Task: estimate the r²SCAN+SOC result for Ag3Al (Cmmm).
Answer: DOS within ~0.2 eV of E_F 0.251 states/eV per atom and Fermi velocity averaged over the Fermi surface 10.46 10⁵ m/s

Task: estimate the r2SCAN result for cubic PdSn₂ (#225) (under uniaxial strain of -3% in the [001] direction).
Answer: DOS within ~0.2 eV of E_F 0.356 states/eV per atom, Fermi velocity averaged over the Fermi surface 10.08 10⁵ m/s and stress along the uniaxial loading direction (positive for tension) -1.813 GPa